crystal & space group & system & functional & calculated Eg [eV] \\
\hline
trigonal Hg3 Se2 Te1 & P3m1, no. 156 & lattice parameters set to Cd₃Se₂Te values & PW91 & 0.00 \\